potassium aluminum selenide K3AlSe3 in P21/c by r2SCAN+rVV10 → formation energy -1.4 eV per atom
intermetallic TaMnPt14 in P4/mmm by r²SCAN → formation energy -0.3 eV per atom